{"compound": "Ba2SrCaTe4", "space_group": "P2/m", "system": "free holes", "method": "HSE06 + SOC", "Seebeck coefficient at 600 K (doping 1e+18 per cm³) [μV/K]": 554, "Seebeck coefficient at 600 K (doping 1e+19 per cm³) [μV/K]": 358, "Seebeck coefficient at 600 K (doping 1e+20 per cm³) [μV/K]": 175, "Seebeck coefficient at 600 K (doping 1e+21 per cm³) [μV/K]": 56}